At the vdW-DF-cx level, the (10-10) surface of Ca2Mg3Ir (#194) (t_film = 5.1 Å) (remark: doubtful: it includes the strain energy of another functional's geometry) shows an E_surf of 1.00 J/m^2.
At the DFT-PBEsol level, La6PtZn5 (#65) shows a V/N of 24.9 Å^3/atom.